| Compound | Symmetry | System | Method | Remark | Calculated Eg (with SOC) [eV] |
|---|---|---|---|---|---|
| ThTeF2 | Pmmn | gap: HSE06, wavelength: 589, thickness: 500 | HSE06, changed by as much as spin-orbit coupling changes PBE's | - | 1.84 |
| Li3AgRe4O8F16 | Pmm2 | - | HSE06 | - | 2.00 |
| PdSn7F32 | P4/mmm | - | HSE06 | - | 2.51 |
| PbThF8 | P-1 | gap: HSE06, wavelength: 589, thickness: 500 | HSE06, changed by as much as spin-orbit coupling changes PBE's | - | 4.88 |
| Tl7Sm6GaSe14 | R-3 | - | HSE06 | 4f levels left out | 0.76 |